{"formula": "Ni2Cu2In5Bi", "sg": "P3m1", "xc": "SevenNet-l3i5 (machine-learned potential)", "remark": "without LO-TO splitting", "highest optical phonon frequency at Γ [cm⁻¹]": 170}
{"formula": "Ag2Zn2AlGaS6", "sg": "P1", "xc": "DFT (PBEsol)", "remark": "without LO-TO splitting", "highest optical phonon frequency at Γ [cm⁻¹]": 466}